Task: estimate the HSE06 result for Er on Ta's site in Ta3N5 (Cmcm) (on the 4c site with 6 N neighbours at a mean 2.08 Å) (remark: this charge state isn't settled).
Answer: distance from the Er atom to its nearest neighbour, N (charge +4) 2.22 Å, displacement of the Er atom from the lattice site (charge +4) 2.37 Å, distance from the Er atom to its nearest neighbour, N (charge +3) 2.18 Å, displacement of the Er atom from the lattice site (charge +3) 0.19 Å, distance from the Er atom to its nearest neighbour, N (charge +2) 2.27 Å and displacement of the Er atom from the lattice site (charge +2) 0.25 Å

Task: estimate the HSE06 result for $\mathrm{B_{Al}}$–$\mathrm{Y_{Al}}$ in AlN (charge +1, spin 1/2, about Cs symmetry, nucleus: N with 1 B at 1.46 Å, 2 Al at 1.91 to 1.92 Å and 1 Y at 2.22 Å, 3.31 Å from the atom with the most spin).
Answer: isotropic ¹⁴N hyperfine coupling a 0.94 MHz, axial ¹⁴N hyperfine coupling b (A∥ = a + 2b) 1.15 MHz, quadrupole coupling eQVzz/h of ¹⁴N 1.06 MHz, field-gradient asymmetry η 0.09, net spin on the atom (in its Voronoi cell) 0.019 electrons and net s spin on the atom (in its PAW sphere) 0.001 electrons

Q: What does LAK on r2SCAN geometries give for a Zn atom (bonded to 4 O at 1.88 to 2.20 Å) in amorphous Ga-Zn oxide (Ga:Zn = 1:1) (defect-free, quenched sample 8) (remark: such values missed their lab check; a learned potential made the glass)?
A: The quadrupole coupling C_Q of ⁶⁷Zn is 31.7 MHz.

Q: What does PBEsol ΔSCF on r2SCAN+rVV10 geometries give for an N atom (bonded to 3 Si, and to Co of the surface) of intact adsorbed trisilylamine on bare Co(0001) slab (areal coverage of 1.19 per square nanometer) (remark: its lab check passed, but had no case like this; at best metastable, as a reacted form is lower)?
A: The core-level N 1s binding energy (from the Fermi level, calibrated to one measured line) is 397.46 eV.

Task: estimate the r2SCAN+rVV10 result for the reaction Nb-O + NH3 → Nb-NH2 + H-O of one molecule with one Nb-O bond in non-crystalline Nb$_2$O$_5$ (at one typical 2.05 Å bond of the attacked NbO7 unit, leaving O shared by 2 Nb with a bond angle of 110°, molecule adjacent prior to reaction) (remark: a learned potential made the glass; other bonds change too).
Answer: Bader charge of the attacked Nb 2.85 e, Bader charge of the leaving O -1.05 e, Bader charge of the molecule's N -1.24 e and Bader charge of the transferred H 0.46 e

Q: What does rev-vdW-DF2 give for F migration toward the interior of IrAl at its Al/Ir-terminated (110) facet (most weakly bound F adatom at a coverage of 5.9 atoms/nm² (3 per cell), the rest remaining adsorbed, from its most stable surface site to its most stable subsurface site within 2.15 Å of the surface) (remark: not checked against measurements; a whole plane shifted sideways, so it may depend on the slab's size; the saddle leads to a state with another adatom moved)?
A: The overall barrier (without zero-point energy) is 4.95 eV, the zero-point correction to the barrier is 0.01 eV and the rate prefactor (300 °C) is 3.3e+11 s⁻¹.

Q: What does r²SCAN give for an O atom (neighbours Zn at 2.13 Å (which has 4 O), In at 2.16 Å (6 O), In at 2.16 Å (5 O), In at 2.24 Å (6 O); 1.73 Å from the defect) at an O vacancy (charge +2; the missing O was bonded to 3 In and 1 Zn; nearest metals Zn at 2.0 Å, In at 2.4 Å, In at 2.5 Å, In at 2.6 Å and In at 3.3 Å) in amorphous In-Zn oxide (In:Zn = 2:1) (remark: such values missed their lab check; a learned potential made the glass)?
A: The quadrupole coupling C_Q of ¹⁷O is 2.55 MHz and the field-gradient asymmetry η is 0.33.

Q: What does r²SCAN give for polar orthorhombic (Pca21) HfO$_2$ with Y on 6.25% of the cation sites and W on 3.12% of the cation sites (unstressed, disorder represented by a single Hf$_{29}$Y$_2$WO$_{64}$ quasirandom cell) (remark: not checked against measurements)?
A: The Hill bulk modulus is 208 GPa and the Hill shear modulus is 111 GPa.

Task: estimate the r2SCAN+rVV10 result for $\mathrm{Pt_{i}}$ in tetragonal MgZnSe$_2$ (P-4m2) (ordered alloy) (remark: the spin is unsure; a lower state may be missing).
Answer: unpaired electrons (charge +2) 0.0, unpaired electrons (charge +1) 1, unpaired electrons (charge 0) 0.0 and local moment on the Pt atom (charge +1, in its PAW sphere) 0.36 μB

Task: estimate the rev-vdW-DF2 result for an ordered monolayer of the carboxylic acid C7H6O2 (R-COOH → RCOO* + ½ H2, R = phenyl) on adsorbate-free W(110) surface (Γ = 4.04 molecules nm⁻², 2/cell) (remark: this kind of calculation missed its lab check; a carboxylate has bent over, and binds through its carbon too; a ring has leant over, and binds through its carbons).
Answer: monolayer thickness (from the uncoated surface's top atom to the molecules', not counting H) 5.4 Å

Q: What does one-shot HSE06 on r2SCAN+rVV10 orbitals and geometries give for a free-standing (001) film of 6 cation layers cut from polar orthorhombic (Pca21) ZrO2 (polar axis c, 1×2 cell, with 3 × (F⁻ added on the positive face and O replaced by F on the negative face) per 53 Å² cell) (remark: not checked against measurements; includes the effect of the field from its faces' net charge; it may have no barrier to the lower form; rough, as the bare film leaves this phase; only metastable)?
A: The energy change from the bare film (per pair of charges put on the faces, taking up HF and giving off H2O, negative if favorable) is -1.993 eV.

Q: What does r2SCAN+rVV10 give for the band of the rock of SH2 bonded to Zn (the lower in wavenumber of 2 such; 2 modes per cell) at the reacting site after the step S-H* + MoO2Cl2 → S-MoO2Cl* + HCl on one-third dissociated H$_2$S monolayer on zinc-blende ZnS(110) (one molecule per surface Zn, fragments SH and H) (lateral cell size 1.2 nm²) (remark: the product may have lower forms)?
A: The harmonic wavenumber of the band's lowest mode is 584 cm-1 and the harmonic wavenumber of the band's highest mode is 599 cm-1.